PdMnCaAs2 in I-4m2, tetragonal was studied in r2SCAN + spin-orbit coupling, where its magnetic anisotropy ΔE equals -0.12 meV per magnetic atom.

CoMn5Ti6 in Immm, orthorhombic was studied in r2SCAN + spin-orbit coupling, where its magnetic anisotropy ΔE equals 0.0026 meV per magnetic atom and its magnetocrystalline anisotropy field μ₀H_A equals 0.14 T.

Zn2Au3Mn in P4/mmm, tetragonal was studied in r2SCAN + spin-orbit coupling, where its magnetic anisotropy ΔE equals -1.3 meV per magnetic atom.

Within r2SCAN + spin-orbit coupling, Mn3WV2 in P4/mmm, tetragonal is found to have a magnetic anisotropy ΔE of -0.19 meV per magnetic atom.